First-principles data

formula	symmetry	case	method	remark	result
bixbyite Sc2O3	-	Sc-site Er (Er_{Sc}), substitutional on Wyckoff letter d (multiplicity 24), surrounded by 6 oxygen atoms averaging 2.12 Å away	DD-RSH-CAM	this charge state isn't settled	minimum Er–O interatomic distance in charge state +2 2.16 Å; distance of the Er atom from the lattice site, charge +2 0.17 Å; minimum Er–O interatomic distance in charge state +1 2.17 Å; distance of the Er atom from the lattice site, charge +1 0.02 Å; minimum Er–O interatomic distance in charge state 0 2.18 Å; distance of the Er atom from the lattice site, charge 0 0.03 Å
Aurivillius-phase Ta2Bi2SrO9	Cmc21, No. 36	Bi-site Er (Er_{Bi})	HSE06 hybrid DFT	-	minimum Er–O interatomic distance in charge state 0 2.18 Å; distance of the Er atom from the lattice site, charge 0 0.12 Å